{"formula": "the gas-phase dissociative electron attachment e⁻ + GeMe(OH) → Ge(OH)⁻ + CH3", "xc": "CCSD(T)//ωB97X-D3(BJ)", "remark": "not checked against measurements", "thermodynamic threshold (T = 0 K) [eV]": 2.18}
{"formula": "loss of I⁻ from SOI2 on gas-phase electron attachment to leave neutral SOI", "xc": "r²SCAN-D4//ωB97X-D3(BJ)", "remark": "not checked against measurements", "thermodynamic threshold (T = 0 K) [eV]": -1.89}
{"formula": "the gas-phase dissociative ionization e⁻ + W(CO)5(NCMe) → W(CO)4(NCMe) + CO⁺ + 2 e⁻", "case": "NCMe: acetonitrile", "xc": "PBE0-D3(BJ)//ωB97X-D3(BJ)", "remark": "not checked against measurements", "thermodynamic threshold (T = 0 K) [eV]": 15.90}
{"formula": "gas-phase ion-pair formation e⁻ + LaMeCl2 → LaCl2⁺ + CH3⁻ + e⁻", "xc": "r²SCAN-D4//ωB97X-D3(BJ)", "remark": "not checked against measurements", "thermodynamic threshold (T = 0 K) [eV]": 8.63}
{"formula": "dissociative electron attachment to gas-phase CuHF yielding CuH⁻ + F", "xc": "ωB97M-V//ωB97X-D3(BJ)", "remark": "not checked against measurements", "thermodynamic threshold (T = 0 K) [eV]": 3.02}
{"formula": "gas-phase dissociative ionization e⁻ + AlMe2(OSiMe3) → AlMe(OSiMe3) + CH3⁺ + 2 e⁻", "xc": "PBE0-D3(BJ)//ωB97X-D3(BJ)", "remark": "not checked against measurements", "thermodynamic threshold (T = 0 K) [eV]": 13.38}
{"formula": "electron-induced loss of a singly charged hydrogen cation from gas-phase CH2FCH2 leaving neutral C2H3F and 2 free electrons", "case": "parent molecule: 2-fluoroethyl radical", "xc": "B2GP-PLYP-D3(BJ)//ωB97X-D3(BJ)", "remark": "not checked against measurements", "thermodynamic threshold (T = 0 K) [eV]": 14.94}
{"formula": "dissociative electron attachment to gas-phase IrI4 yielding IrI3⁻ + I", "xc": "CCSD(T)//ωB97X-D3(BJ)", "remark": "not checked against measurements; a ground state's spin is unsure", "thermodynamic threshold (T = 0 K) [eV]": -1.81}